Computed values

Calculations on KScZn2F8 (space group Cm) with WC yield a hole mass (harmonic mean over directions) of 5.834 m_e.
Calculations on α-Al₂O₃ (space group R-3c) with MS2 (remark: doubtful) yield a hole mass (harmonic mean over directions) of 1.061 m_e.
Calculations on orthorhombic Na₂SiO₃ (space group Cmc2₁) (-1% biaxial strain in the (010) plane) with r2SCAN+D4 (remark: doubtful) yield a hole mass (harmonic mean over directions) of 3.275 m_e.
With GGA-PBEsol, we obtain for trigonal Sc₂InAlN₄ (space group P3m1) a hole mass (harmonic mean over directions) of 0.598 m_e.
Calculations on a nanosheet of In₂Sb₂S₃Te₂Se with AM05 yield a hole mass (harmonic mean over directions) of 0.509 m_e.
Calculations on monoclinic Y₃Sc₂GaN₆ (space group P2/m) with GGA-PBEsol (remark: doubtful: the gap is so narrow that the bands may be inverted) yield a hole mass (harmonic mean over directions) of 0.356 m_e.
Calculations on rhombohedral Cs₂O (space group R-3m) (+1.5% shear strain between [0001] and [1-100]) with PBE+D3 (remark: doubtful: it relaxed to a cell whose proportions differ from the given one's by over 8%) yield a hole mass (harmonic mean over directions) of 2.086 m_e, an energy relative to the unstrained cell of 0.064 meV/atom and a shear stress of 0.044 GPa.
With GGA-PBE, we obtain for orthorhombic BaSrTi₂O₆ (space group Amm2) (+0.75% uniaxial strain along [001]) (remark: doubtful) a hole mass (harmonic mean over directions) of 1.259 m_e.
With rSCAN, we obtain for a sheet of InSe (remark: doubtful) a hole mass (harmonic mean over directions) of 3.397 m_e.
Calculations on orthorhombic ordered TlCl₀.₅I₀.₅ (space group Amm2) with DFT-LDA yield a hole mass (harmonic mean over directions) of 0.353 m_e.
Calculations on monoclinic ordered Ga₀.₁₂₅Al₀.₈₇₅N (space group Cm) (at 5 GPa) with GGA-PBEsol yield a hole mass (harmonic mean over directions) of 0.684 m_e.
Calculations on CaSrTi2O6 (space group Amm2) (-3% biaxial strain in the (001) plane, other dimensions held) with GGA-PBE yield a hole mass (harmonic mean over directions) of 1.191 m_e.
With GLLB-SC, we obtain for rhombohedral TlGeI₃ (space group R3m) (+1.6% uniaxial strain along [0001]) a hole mass (harmonic mean over directions) of 0.248 m_e.
With GFN1-xTB (tight binding), we obtain for WSSe (space group P3m1) (-1.5% uniaxial strain along [11-20]) (remark: doubtful) a hole mass (harmonic mean over directions) of 0.909 m_e.
Calculations on orthorhombic KAlZr₂O₆ (space group Amm2) with GGA-PBE (remark: doubtful) yield a hole mass (harmonic mean over directions) of 2.547 m_e.
With GGA-PBE, we obtain for K6NbAsSe8 (space group R3) a hole mass (harmonic mean over directions) of 1.313 m_e.
Calculations on monoclinic La₂Sc₂N₃F₃ (space group Pm) with GGA-PBEsol yield a hole mass (harmonic mean over directions) of 1.432 m_e.
Calculations on Sc8AlInN10 (space group P2/m) (+4.5% biaxial strain in the (001) plane, other dimensions held) with DFT-LDA (remark: doubtful: the gap is so narrow that the bands may be inverted) yield a hole mass (harmonic mean over directions) of 0.557 m_e.
Calculations on tetragonal Ba₂ZrTiO₆ (space group P4/mmm) (-1.2% biaxial strain in the (001) plane) with GGA-PBE (remark: doubtful) yield a hole mass (harmonic mean over directions) of 1.183 m_e.
With GGA-PBEsol, we obtain for α-rhombohedral B (-2.4% biaxial strain in the (10-10) plane) a hole mass (harmonic mean over directions) of 0.272 m_e, an energy relative to the unstrained cell of 15.59 meV/atom and a mean in-plane stress, positive in tension of -15.09 GPa. Measurements on unstrained B (β-rhombohedral, R-3m) find a hole mass of 1.8 m_e.
With LAK, we obtain for orthorhombic Zr₃GeO₈ (space group Pmmm) a hole mass (harmonic mean over directions) of 2.203 m_e.
Calculations on orthorhombic KBiHf₂O₆ (space group Amm2) (at 10 GPa) with r²SCAN yield a hole mass (harmonic mean over directions) of 1.672 m_e.
With GGA-PBE, we obtain for lithium niobite (LiNbO₂) a hole mass (harmonic mean over directions) of 0.624 m_e.
Calculations on baddeleyite-type NbNO (space group P21/c) with GGA-PBEsol (remark: doubtful) yield a hole mass (harmonic mean over directions) of 1.218 m_e.